Simulation summary

r²SCAN run on YBi2Cu2O4Se2 (I4/mmm), r2SCAN structure finished: ballistic conductance per area (across the (001) plane) = 0.0248 ×10¹⁵ S/m², ballistic conductance per area (across the (100) plane) = 0.203 ×10¹⁵ S/m², ballistic conductance per area (across the (110) plane) = 0.191 ×10¹⁵ S/m², ballistic conductance per area (across the (101) plane) = 0.201 ×10¹⁵ S/m², ballistic conductance per area (across the (111) plane) = 0.190 ×10¹⁵ S/m²
r²SCAN run on trigonal BaSi2 (P-3m1), r2SCAN structure finished: ballistic conductance per area (across the (0001) plane) = 0.245 ×10¹⁵ S/m², ballistic conductance per area (across the (10-10) plane) = 0.281 ×10¹⁵ S/m², ballistic conductance per area (across the (11-20) plane) = 0.283 ×10¹⁵ S/m², ballistic conductance per area (across the (10-11) plane) = 0.265 ×10¹⁵ S/m²
GGA-PBEsol run on Pt3Si (Pnma), r2SCAN structure, axes c < a < b finished: ballistic conductance per area (across the (111) plane) = 0.253 ×10¹⁵ S/m²
GGA-PBEsol run on ScRuSi (P-62m), r2SCAN structure finished: ballistic conductance per area (across the (0001) plane) = 0.439 ×10¹⁵ S/m², ballistic conductance per area (across the (10-10) plane) = 0.116 ×10¹⁵ S/m², ballistic conductance per area (across the (11-20) plane) = 0.116 ×10¹⁵ S/m², ballistic conductance per area (across the (10-11) plane) = 0.387 ×10¹⁵ S/m²
r2SCAN + SOC run on TiNiSi-type LaPtSn (Pnma), r2SCAN structure, axes b < a < c finished: ballistic conductance per area (across the (001) plane) = 0.253 ×10¹⁵ S/m², ballistic conductance per area (across the (100) plane) = 0.255 ×10¹⁵ S/m², ballistic conductance per area (across the (010) plane) = 0.469 ×10¹⁵ S/m², ballistic conductance per area (across the (110) plane) = 0.415 ×10¹⁵ S/m², ballistic conductance per area (across the (101) plane) = 0.261 ×10¹⁵ S/m², ballistic conductance per area (across the (011) plane) = 0.431 ×10¹⁵ S/m²
LAK run on Ti3B4 (Immm), r2SCAN structure, axes a < b < c finished: ballistic conductance per area (across the (111) plane) = 0.605 ×10¹⁵ S/m²
HSE run on Y3Pd2Si3 (Cmcm), r2SCAN structure, axes a < b < c finished: ballistic conductance per area (across the (111) plane) = 0.255 ×10¹⁵ S/m²
r2SCAN + SOC run on KRh2P2 (I4/mmm), r2SCAN structure finished: ballistic conductance per area (across the (001) plane) = 0.0691 ×10¹⁵ S/m², ballistic conductance per area (across the (100) plane) = 0.389 ×10¹⁵ S/m², ballistic conductance per area (across the (110) plane) = 0.382 ×10¹⁵ S/m², ballistic conductance per area (across the (101) plane) = 0.374 ×10¹⁵ S/m², ballistic conductance per area (across the (111) plane) = 0.375 ×10¹⁵ S/m²
LAK run on MnP-type PdGe, r2SCAN structure, axes b < a < c finished: ballistic conductance per area (across the (001) plane) = 0.407 ×10¹⁵ S/m², ballistic conductance per area (across the (100) plane) = 0.539 ×10¹⁵ S/m², ballistic conductance per area (across the (010) plane) = 0.487 ×10¹⁵ S/m², ballistic conductance per area (across the (110) plane) = 0.523 ×10¹⁵ S/m², ballistic conductance per area (across the (101) plane) = 0.519 ×10¹⁵ S/m², ballistic conductance per area (across the (011) plane) = 0.481 ×10¹⁵ S/m²
r2SCAN + SOC run on W2CoB2 (Immm) (remark: not checked against measurements) finished: ballistic conductance per area (across the (001) plane) = 0.539 ×10¹⁵ S/m², ballistic conductance per area (across the (100) plane) = 0.696 ×10¹⁵ S/m², ballistic conductance per area (across the (010) plane) = 0.791 ×10¹⁵ S/m², ballistic conductance per area (across the (110) plane) = 0.719 ×10¹⁵ S/m², ballistic conductance per area (across the (101) plane) = 0.674 ×10¹⁵ S/m², ballistic conductance per area (across the (011) plane) = 0.731 ×10¹⁵ S/m²
r²SCAN run on Lu2Pd2Pb (P4/mbm), r2SCAN structure finished: ballistic conductance per area (across the (001) plane) = 0.549 ×10¹⁵ S/m², ballistic conductance per area (across the (100) plane) = 0.414 ×10¹⁵ S/m², ballistic conductance per area (across the (110) plane) = 0.410 ×10¹⁵ S/m², ballistic conductance per area (across the (101) plane) = 0.582 ×10¹⁵ S/m², ballistic conductance per area (across the (111) plane) = 0.584 ×10¹⁵ S/m²
r²SCAN run on cubic Laves phase CuBe2, r2SCAN structure finished: ballistic conductance per area (across the (001) plane) = 0.573 ×10¹⁵ S/m², ballistic conductance per area (across the (110) plane) = 0.560 ×10¹⁵ S/m², ballistic conductance per area (across the (111) plane) = 0.552 ×10¹⁵ S/m²